First-principles data

Cs4PdPtC4 (11-20) (space group P-3m1, trigonal) by r²SCAN+rVV10 => surface formation energy 0.43 J m⁻²
YScAu (101) (space group Pnma, orthorhombic) by r²SCAN => surface formation energy 1.26 J m⁻²
LiBaSrPt (100) (space group F-43m, cubic), another termination by r²SCAN => surface formation energy 0.55 J m⁻²
Sr2Pt2Cd (space group Immm), (112) surface by PBE => surface formation energy 0.61 J m⁻²
BaSi (001) (space group Pnma, orthorhombic) by PBE => surface formation energy 0.63 J m⁻²
PbTi2SnO6 (space group P1), (001) surface by r²SCAN+rVV10 => surface formation energy 0.50 J m⁻²
TbOs2Si2 (space group I4/mmm), (001) surface, another cut by r²SCAN => surface formation energy 1.76 J m⁻²
LiAsO3 (100) (space group C2/c, monoclinic) by r²SCAN+rVV10 => surface formation energy 0.58 J m⁻²